Simulation summary

formula; symmetry; theory; E_f [eV/atom]
Ir3Pt3V2; P-6m2, No. 187; r²SCAN+SOC; -0.45